formula; theory; longest C-C bond length within the adsorbate [Å]
Sc(cyclo[CCHCHCHCH]) adsorbed on Al/Sc-terminated Al3Sc(111); rev-vdW-DF2; 1.45